Calculated properties

Compound & Space group & System & Functional & E_vac − E_VBM [eV] \\
\hline
LaTaN2O & P21/m & (010) surface, 7.8 Å film & r2SCAN+D3(BJ)-ATM & 4.4 \\